crystal; theory; valence band lineup (FeF₂ measured from TiO₂) [eV]; conduction band lineup (FeF₂ measured from TiO₂) [eV]
film of FeF₂(101) on TiO₂(100) (P4₂/mnm); r²SCAN+rVV10 with HSE06 band edges; 1.28; 1.62